Computed values

KTlSe (P21/m) by r2SCAN+rVV10 -> electron density-of-states effective mass 0.81 m₀, 300 K effective density of conduction-band states NC 1.8e+19 per cm³, energy separation to the next conduction band 0.83 eV, mh 1.1 m₀, density of states effective mass of holes 3.2 m₀, NV (300 K) 1.4e+20 per cm³
Sc4SiN3 (P63/mmc) by r2SCAN meta-GGA -> imaginary dielectric function ε2 (interband only) at 0.5 eV 27, imaginary dielectric function ε2 (interband only) at 0.75 eV 26, imaginary dielectric function ε2 (interband only) at 1 eV 25, imaginary dielectric function ε2 (interband only) at 1.25 eV 26, imaginary dielectric function ε2 (interband only) at 1.5 eV 15, imaginary dielectric function ε2 (interband only) at 2 eV 7.8
Na3NiIn2O6 (C2/m) by HSE06 hybrid DFT -> calculated band gap 2.11 eV
HoBi2O4I (P4/mmm, #123) by r2SCAN meta-GGA -> abs(CQ) for O 4.00 MHz, frequency of the uppermost O NQR line 1.09 MHz, electric field gradient (EFG) Vzz at iodine nuclei 14.7 ×10²¹ V/m², asymmetry parameter η of the I EFG tensor 0.00, abs(CQ) for I 244 MHz, frequency of the uppermost I NQR line 73.3 MHz